{"compound": "pyrite-type CdSe₂", "space_group": "#205", "method": "the study of doping limits (r2SCAN+rVV10, against HSE06's band edges)", "p-type doping limit above the valence-band top [eV]": -0.46}
{"compound": "LiAs₃O₈", "space_group": "#13", "method": "r2SCAN+rVV10", "volume [Å³ per atom]": 9.2}
{"compound": "calcium copper zinc arsenide (Ca₃Cu₂ZnAs₃)", "space_group": "#189", "method": "HSE06", "calculated band gap [eV]": 0.00}
{"compound": "gold aluminum sulfide (Au₄AlS₂)", "space_group": "#147", "method": "r²SCAN", "density [g/cm³]": 11.74, "energy above competing phases [meV/atom]": 132, "cohesive energy [eV/atom]": 3.67, "states at Fermi level [per eV per atom]": 0.27}
{"compound": "intermetallic ScTiRu₄Al₄", "space_group": "#65", "method": "r²SCAN", "net moment [μB per atom]": 0.00}
{"compound": "ErTmAu2", "space_group": "Fm-3m", "method": "the RPA on the rivals' mixture (on r2SCAN's orbitals)", "energy above the rivals' mixture by the RPA [meV per atom]": 15}
{"compound": "mercury cadmium telluride (HgCd₃Te₄)", "space_group": "#121", "method": "HSE06", "calculated band gap [eV]": 1.15, "experiment": "Cd0.75Hg0.25Te (alloy, F-43m): optical gap = 1.03 eV (film, electrodeposited, annealed at 300 C, optical absorption)"}
{"compound": "K₂PbSnBr₂Cl₄", "space_group": "#1", "system": "(11̄0) facet", "method": "r2SCAN+rVV10", "surface energy [J/m²]": 0.25}
{"compound": "aluminum antimonide (AlSb)", "space_group": "#55", "method": "r2SCAN+rVV10", "net moment [μB per atom]": 0.00}
{"compound": "calcium scandium germanide (Ca₂Sc₃Ge₄)", "space_group": "#62", "method": "r²SCAN", "energy of formation [eV per atom]": -0.89}
{"compound": "SbTeSe", "space_group": "#12", "method": "r2SCAN+rVV10", "energy of the cheapest swap of two unlike atoms [eV]": 0.87}
{"compound": "niobium tin carbide (Nb₄Sn₂C₃)", "space_group": "#164", "system": "(0001) facet", "method": "r2SCAN+rVV10", "surface energy [J/m²]": 0.48}
{"compound": "palladium beryllium phosphide (Pd₄Be₃P)", "space_group": "#123", "method": "r²SCAN", "net moment [μB per atom]": 0.00}
{"compound": "coesite (SiO₂)", "system": "F at an interstitial site", "method": "r2SCAN, against HSE06's band edges", "defect's donor level, below the conduction-band bottom [eV]": 7.04, "defect's acceptor level, above the valence-band top [eV]": 1.76, "defect's deepest level, from the nearer band edge [eV]": 1.76}
{"compound": "scandium copper antimonide (ScCuSb)", "space_group": "#160", "system": "(112̄6) facet", "method": "r²SCAN", "surface energy [J/m²]": 1.24}
{"compound": "HgCdIn₆Ge₆Sb₂O₂₈", "space_group": "#1", "method": "HSE06", "calculated band gap with spin-orbit coupling [eV]": 2.81}
{"compound": "K₂Dy₂Cu₄Sc₂S₉", "space_group": "#12", "method": "r²SCAN", "shear modulus [GPa]": 39, "Young's modulus [GPa]": 97}
{"compound": "Ni13IrO14", "space_group": "R-3", "method": "r2SCAN+U", "density [g/cm³]": 7.50, "states at Fermi level [per eV per atom]": 0.161}
{"compound": "scandium manganese phosphide (ScMnP)", "space_group": "#63", "method": "r²SCAN", "bulk modulus [GPa]": 92}
{"compound": "MnReAsO7", "space_group": "P-3", "method": "r2SCAN+U+rVV10", "bulk modulus [GPa]": 66}
{"compound": "Ga₄O₅F₂", "space_group": "#12", "method": "rev-vdW-DF2", "net moment [μB per atom]": 0.00}
{"compound": "potassium niobium oxide (KNbO₂)", "space_group": "#11", "method": "r2SCAN+rVV10", "net moment [μB per atom]": 0.00}
{"compound": "SnSiO₃", "space_group": "#13", "method": "r²SCAN", "bulk modulus [GPa]": 83}
{"compound": "gallium titanium vanadium nitride (GaTiV₂N₂)", "space_group": "#194", "system": "compare: mixture", "method": "RPBE", "volume in RPBE [Å³ per atom]": 11.23, "formation energy in RPBE [eV per atom]": -0.953, "largest moment on an atom in RPBE [μB]": 0.00}
{"compound": "BiO(NO3)", "space_group": "P21/m", "method": "optB86b-vdW", "net moment [μB per atom]": 0.00}
{"compound": "intermetallic Ta₃Au₂", "space_group": "#139", "system": "(114) facet", "method": "r2SCAN+rVV10", "surface energy [J/m²]": 2.67}
{"compound": "lanthanum magnesium zirconium oxide (La₂MgZrO₆)", "space_group": "#14", "method": "HSE06", "electronic permittivity": 4.13, "lowest optical vibration at Γ [cm⁻¹]": 87, "highest vibration at Γ, with the longitudinal shift [cm⁻¹]": 686}
{"compound": "molybdenum oxide (Mo₅O₁₂)", "space_group": "#230", "method": "r2SCAN+U", "volume [Å³ per atom]": 16.8}
{"compound": "Sc₃₇Si₃₀S₇", "space_group": "#71", "method": "r²SCAN", "elongation of the equilibrium shape": 1.1, "flatness of the equilibrium shape": 1.2, "share of the equilibrium shape on its main form of face [%]": 59, "mean surface energy of the equilibrium shape [J/m²]": 1.06, "formation energy of a 5 nm particle [eV per atom]": -0.924, "sphericity of the equilibrium shape": 0.83}
{"compound": "lithium thallium protactinium fluoride (LiTl₁₁Pa₄F₃₂)", "space_group": "#44", "method": "PBE0", "density [g/cm³]": 6.57, "energy above competing phases [meV/atom]": 14}
{"compound": "Cu₂ZnSiTeSe₃", "space_group": "#8", "method": "r²SCAN", "net moment [μB per atom]": 0.00}
{"compound": "GdBi₁₇Sb₆TeSe₃₅", "space_group": "#6", "method": "HSE06", "calculated band gap [eV]": 1.14}